First-principles data

When BaLa2Te3 (Immm) is calculated with r²SCAN+rVV10, the Im ε_inter at ħω = 3 eV is 2.0 and the Im ε_inter at ħω = 5 eV is 8.0.